Simulation summary

YbRu2Ge2 [No. 139], (100) surface, 6.3 Å thick film
functional: DFT (LDA)
work function: 4.51 eV

SrMg2Au [No. 63], (110) surface, 12.3 Å thick film
functional: DFT-HSE06
work function: 3.37 eV